{"formula": "K2WCl4Br2", "sg": "#87", "case": "Cu_i⁰ center, 36-atom simulation cell", "xc": "HSE", "remark": "doubtful: the cells may be in different spin or electronic states, so their differences needn't come from the stated change", "density of states N(E) averaged over approximately EF ± 0.4 eV [states/eV per atom]": 0.115}
{"formula": "Ba2RuAlO6", "sg": "#225", "xc": "DFT-LDA", "remark": "not the ground state; doubtful", "ΔHf [eV atom⁻¹]": -2.64}
{"formula": "TiNbMo2", "sg": "#123", "case": "Pb_Mo center, 1 out of 16", "xc": "r²SCAN-L", "remark": "doubtful: it includes the strain energy of another functional's geometry", "ΔE_sub [eV]": 0.39}
{"formula": "Zr4WZn3", "sg": "#123", "case": "Ni_Zn center (next to 1 W, 5 Zn and 8 Zr), 1 out of 12", "xc": "r²SCAN", "ΔE_sub [eV]": 0.32}